At the r2SCAN+rVV10 level, a surface O atom (bonded to Si, and to Sn of the adsorbate; 0.3 Å below the adsorbate-free surface's top heavy atom) beside the adsorbed product of the step O-SnCl* + Sb(SiMe3)3 → O-Sn(Sb(SiMe3)2)* + SiMe3Cl (earlier: SnCl2 binds at O-H and loses Cl as HCl) on α-cristobalite SiO2(101) with 4.9 single silanols per nm² (coverage 0.61 per nm²) (remark: the product may have lower forms) shows a bond length O-Si of 1.59 Å and a bond length O-Sn (to the adsorbate) of 2.04 Å.